First-principles data

| Crystal | Space group | Case | observed | Functional | Remark | Magnetic moment [μB per atom] |
|---|---|---|---|---|---|---|
| U2O4BrCl | - | atomically thin sheet | - | r2SCAN | - | 0.25 |
| MnTiBa2Se6 | P-3m1, no. 164 | (10-10) facet, 18.0 Å slab | - | LDA | not the ground state | 0.28 |
| IrMnBaAs2 | I-4m2, no. 119 | - | - | optB86b-vdW+SOC | not the ground state | 0.51 |
| Fe3Sn | P63/mmc | (10-10) surface, 4.6 Å film | - | PBEsol+SOC | - | 1.76 |
| CuNiCo | P4mm, no. 99 | - | - | optB88-vdW | - | 0.72 |
| MoCo3Al2 | P4/mmm | (110) surface, 3.9 Å film | - | PBEsol+SOC | doubtful | 0.20 |
| tetragonal WCoSr2O6 | - | (100) facet, 8.3 Å slab | - | r2SCAN+rVV10 | not the ground state | 0.30 |
| CoGdBC | Cc, no. 9 | - | - | HSE06 | - | 2.04 |
| Rb2AgVSe4 | Fddd | (100) surface, 7.4 Å film | - | r2SCAN | doubtful | 0.10 |
| Cu6Ag6RuCo3 | Pm, no. 6 | - | - | r2SCAN | - | 0.42 |
| Zr2MnRh | P4/mmm | (110) surface, 11.3 Å film | - | PBEsol | - | 0.22 |
| NiPt5 | Cmmm, no. 65 | (010) facet, 11.6 Å slab | - | r2SCAN | - | 0.35 |
| TiInTl2Cl6 | R-3, no. 148 | - | - | rev-vdW-DF2+SOC | - | 0.10 |
| Ni3CoYb2Si4 | C222, no. 21 | - | - | TM | 4f moments left out | 0.07 |
| AlMn2O6 | - | (10-10) surface slab, around 8 Å in thickness, indices relative to the ordered structure's axes, outermost Mn exchanged for Cr | - | LDA | - | 0.22 |
| VAg2BaS4 | I222, no. 23 | - | - | AM05 | - | 0.13 |
| Al5CoTaTi3 | P4mm, no. 99 | (110) facet, 7.9 Å slab | - | r2SCAN | - | 0.28 |
| Pt8Co | I4/mmm, no. 139 | (100) facet, 8.2 Å slab | - | vdW-DF2 | - | 0.42 |
| FeCoPt2 | Cm | (010) surface, 6.7 Å film | - | HSE06 | - | 1.61 |
| Fe7V6 | R-3m, no. 166 | (10-11) facet, 3.9 Å slab | - | r2SCAN | doubtful | 1.22 |
| W2VHfO10 | Cm, no. 8 | - | - | r2SCAN | - | 0.05 |
| Co3Rh | P4/mmm, no. 123 | (110) facet, 3.6 Å slab | - | PBEsol+SOC | - | 1.59 |
| MnPtNi4 | P2/m | - | - | r2SCAN | - | 1.17 |
| Nb5Ta2 | - | (0001) surface slab, roughly 13 Å in thickness, a {111} face of the cubic parent, outermost tantalum substituted with vanadium | - | PBEsol | - | 0.02 |
| NaMnCl3 | R-3 | (10-11) surface, 21.6 Å film | - | HSE12s | - | 1.00 |
| Co3PtPd2 | C2/m | (100) surface, 10.9 Å film | - | r2SCAN+rVV10 | - | 1.18 |
| Ga2Ce | P6/mmm, no. 191 | (11-20) facet, 4.2 Å slab | - | vdW-DF2 | - | 0.51 |
| Ba2Mn3As2O2 | I4/mmm | - | - | r2SCAN | not the ground state; doubtful: it relaxed to a cell whose proportions differ from the given one's by over 8% | 1.59 |
| K2UF6 | P-62m | (10-10) surface, 22.7 Å film | - | PBEsol | - | 0.22 |
| CuPt3Mn | Cmcm, no. 63 | (001) facet, 7.7 Å slab | - | HSE06 | not the ground state | 0.99 |
| Ti6VFe2Pt3N3 | C2/m | - | - | r2SCAN | - | 0.41 |
| Fe5Si3 | Cmmm, no. 65 | - | Fe5Si3 (D8_8 (Mn5Si3 type), P63/mcm): saturation moment per atom = 0.606 μB (0 K) | r2SCAN | - | 0.51 |